La3Ti3Al2C2 (Fmmm)
functional: SCAN
remark: doubtful: the cell and its end members may not have kept one structure
enthalpy of mixing ΔH_mix from the Pm-3m end members Ti3AlC and La3AlC: 269.8 meV/atom